Simulation summary

Hf2S2SeTe, ultrathin sheet
functional: LAK
remark: doubtful
electron affinity: 4.67 eV